Computed values

* bare Mo(110) surface, Mo atom (bonded to 6 C, and to Mo of the surface) of intact adsorbed Mo(CO)6, at a coverage of 0.89/nm²: r²SCAN+rVV10 (remark: partly dissociated, with a bond stretched by over 18%) minimum Mo–C bond length 2.00 angstrom, largest bonded Mo–C distance 2.51 angstrom, adsorbate–surface Mo–Mo bond length 2.69 angstrom, height above the topmost non-hydrogen atom of the adsorbate-free surface 2.3 angstrom
* clean RuAl(110) surface, Mo atom (bonded to 6 C, and to 2 Al of the surface) of intact adsorbed Mo(CO)6, at a coverage of 1.00/nm²: r²SCAN+rVV10 (remark: at best metastable, as a reacted form is lower) minimum Mo–C bond length 2.01 angstrom, largest bonded Mo–C distance 2.39 angstrom, closest Mo–Al contact distance to the surface 2.83 angstrom, largest Mo(adsorbate)–Al(surface) bond distance 2.85 angstrom, height above the topmost non-hydrogen atom of the adsorbate-free surface 2.3 angstrom
* bare NiAl(110), Mo atom (bonded to 6 C) of intact adsorbed Mo(CO)6, coverage 1.08 per nm²: r²SCAN+rVV10 (remark: at best metastable, as a reacted form is lower) minimum Mo–C bond length 2.01 angstrom, largest bonded Mo–C distance 2.22 angstrom, height above the topmost non-hydrogen atom of the adsorbate-free surface 2.5 angstrom
* bare Cu(111), Mo atom (in C5MoO5; bonded to 5 C, and to 2 Cu of the surface) of the adsorbed product of the step Mo(CO)6 → Mo(CO)5* + CO*, coverage 1.14 per nm²: r²SCAN+rVV10 (remark: the product may have lower forms) minimum Mo–C bond length 1.99 angstrom, largest bonded Mo–C distance 2.06 angstrom, closest Mo–Cu contact distance to the surface 2.67 angstrom, largest Mo(adsorbate)–Cu(surface) bond distance 2.68 angstrom, height above the topmost non-hydrogen atom of the adsorbate-free surface 2.3 angstrom
* clean TiN(100) surface, Mo atom (bonded to 6 C) of intact adsorbed Mo(CO)6, at a coverage of 0.86/nm²: r²SCAN+rVV10 minimum Mo–C bond length 1.97 angstrom, largest bonded Mo–C distance 2.24 angstrom, height above the topmost non-hydrogen atom of the adsorbate-free surface 3.5 angstrom